Computed values

## paraelectric LiNbO<sub>3</sub>(11-26) (R-3c)
HSE06, as a correction to r²SCAN+rVV10 results
remark: a learned potential puts a cut that couldn't be used 0.10 J/m² lower; the crystal distorts in a learned potential
ionisation energy calculated with HSE06: 8.19 eV
electron affinity χ calculated with HSE06: 4.23 eV
measured: LiNbO3 (R3c): electron affinity = 1.5 eV